Simulation summary

Compound; Symmetry; System; Theory; Result
MgAl3SiAs5; C2221; temperature: 300; Boltzmann equation in r²SCAN; "r2SCAN direction-averaged lattice thermal conductivity κL at 300 K 31.8 W/(m·K); lattice thermal conductivity along the least conductive direction at 300 K (BTE, r2SCAN) 25.12 W/(m·K); max/min LTC anisotropy at 300 K (DFT-r2SCAN + BTE) 1.40; mean ratio of phonon line width to phonon frequency at 300 K (DFT-BTE, r2SCAN) 0.38 %"
Rh4Ga2O9; P-3c1; temperature: 300; Boltzmann equation in r²SCAN; "r2SCAN direction-averaged lattice thermal conductivity κL at 300 K 25.0 W/(m·K); lattice thermal conductivity along the least conductive direction at 300 K (BTE, r2SCAN) 21.96 W/(m·K); max/min LTC anisotropy at 300 K (DFT-r2SCAN + BTE) 1.21; mean ratio of phonon line width to phonon frequency at 300 K (DFT-BTE, r2SCAN) 0.85 %; off-diagonal fraction κOD/κL at 300 K (BTE, r2SCAN) 1.80 %"
TaHgO3; P41212; temperature: 300; Boltzmann equation in r²SCAN; "r2SCAN direction-averaged lattice thermal conductivity κL at 300 K 1.79 W/(m·K); lattice thermal conductivity along the least conductive direction at 300 K (BTE, r2SCAN) 1.62 W/(m·K); max/min LTC anisotropy at 300 K (DFT-r2SCAN + BTE) 1.33; mean relative phonon linewidth at 300 K (r2SCAN) 2.9 %; off-diagonal fraction κOD/κL at 300 K (BTE, r2SCAN) 33.12 %"
RhIr3S6; P-1; temperature: 300; Boltzmann equation in r²SCAN; "r2SCAN direction-averaged lattice thermal conductivity κL at 300 K 22.5 W/(m·K); lattice thermal conductivity along the least conductive direction at 300 K (BTE, r2SCAN) 18.28 W/(m·K); max/min LTC anisotropy at 300 K (DFT-r2SCAN + BTE) 1.41; mean ratio of phonon line width to phonon frequency at 300 K (DFT-BTE, r2SCAN) 0.34 %; off-diagonal fraction κOD/κL at 300 K (BTE, r2SCAN) 0.57 %"
PdHfGe; F-43m; temperature: 300; Boltzmann equation in r²SCAN; "r2SCAN direction-averaged lattice thermal conductivity κL at 300 K 18.8 W/(m·K); lattice thermal conductivity along the least conductive direction at 300 K (BTE, r2SCAN) 18.76 W/(m·K); max/min LTC anisotropy at 300 K (DFT-r2SCAN + BTE) 1.00; mean ratio of phonon line width to phonon frequency at 300 K (DFT-BTE, r2SCAN) 0.50 %; off-diagonal fraction κOD/κL at 300 K (BTE, r2SCAN) 1.00 %"
GaCu2BSe4; I-4; temperature: 300; Boltzmann equation in r²SCAN; "r2SCAN direction-averaged lattice thermal conductivity κL at 300 K 5.5 W/(m·K); lattice thermal conductivity along the least conductive direction at 300 K (BTE, r2SCAN) 5.25 W/(m·K); max/min LTC anisotropy at 300 K (DFT-r2SCAN + BTE) 1.13; mean ratio of phonon line width to phonon frequency at 300 K (DFT-BTE, r2SCAN) 1.87 %; off-diagonal fraction κOD/κL at 300 K (BTE, r2SCAN) 2.34 %"
PtAsP; P213; temperature: 300; Boltzmann equation in r²SCAN; "r2SCAN direction-averaged lattice thermal conductivity κL at 300 K 45.2 W/(m·K); lattice thermal conductivity along the least conductive direction at 300 K (BTE, r2SCAN) 45.23 W/(m·K); max/min LTC anisotropy at 300 K (DFT-r2SCAN + BTE) 1.00; mean ratio of phonon line width to phonon frequency at 300 K (DFT-BTE, r2SCAN) 0.17 %; off-diagonal fraction κOD/κL at 300 K (BTE, r2SCAN) 0.10 %"
wurtzite BeS; P63mc; temperature: 300; Boltzmann equation in r²SCAN; "r2SCAN direction-averaged lattice thermal conductivity κL at 300 K 119.3 W/(m·K); lattice thermal conductivity along the least conductive direction at 300 K (BTE, r2SCAN) 115.94 W/(m·K); max/min LTC anisotropy at 300 K (DFT-r2SCAN + BTE) 1.04; mean ratio of phonon line width to phonon frequency at 300 K (DFT-BTE, r2SCAN) 0.32 %; off-diagonal fraction κOD/κL at 300 K (BTE, r2SCAN) 0.03 %"